Computed values

Compound	Case	Functional	Remark	Share of sites whose stable charge is +1 [%]
interstitial H in amorphous In-Ga oxide (In:Ga = 1:2)	30 sampled sites that can trap electrons, Fermi level at the conduction band minimum	HSE06 (relaxed in HSE06)	a learned potential made the glass	100
an O vacancy holding one H in amorphous In-Ga oxide (In:Ga = 2:1)	16 sampled sites that can trap electrons, Fermi level at the conduction band minimum	HSE06 (relaxed in HSE06)	a learned potential made the glass; not checked against measurements	100